{"compound": "LaScO3 (lanthanum scandate)", "space_group": "P-6m2, no. 187", "method": "mBEEF", "electron effective mass [m₀]": 0.58}
{"compound": "CdPSe2S", "space_group": "C2/m, no. 12", "method": "GLLB-SC", "electron effective mass [m₀]": 0.25}
{"compound": "ScIn3AlN5", "space_group": "Imm2", "method": "PBEsol", "electron effective mass [m₀]": 0.12}
{"compound": "Pb2Sn2Se2STe", "space_group": "Amm2, no. 38", "method": "TASK", "electron effective mass [m₀]": 0.27}
{"compound": "Fe2Si8As3P5", "space_group": "P1, no. 1", "method": "PBEsol", "remark": "doubtful", "electron effective mass [m₀]": 0.34}
{"compound": "SrCa4Bi2O2", "space_group": "Pmm2, no. 25", "method": "PBEsol", "electron effective mass [m₀]": 0.15}
{"compound": "Na3BaSr2AsSb2", "space_group": "Amm2, no. 38", "method": "mBJ", "electron effective mass [m₀]": 0.42}
{"compound": "Sr2Bi2O4BrCl", "space_group": "Pm", "method": "r2SCAN", "electron effective mass [m₀]": 0.88}
{"compound": "Mg4ZnS4Te", "space_group": "Cm", "method": "HLE17", "electron effective mass [m₀]": 0.29}
{"compound": "Lu3In3Te5Se", "space_group": "Cm", "method": "r2SCAN", "remark": "doubtful", "electron effective mass [m₀]": 0.68}
{"compound": "Li2AgAsSeS3", "space_group": "Cm", "method": "PBEsol", "remark": "doubtful", "electron effective mass [m₀]": 0.42}
{"compound": "Bi6Se4S2Te3", "space_group": "Cm, no. 8", "method": "GAM", "electron effective mass [m₀]": 0.16}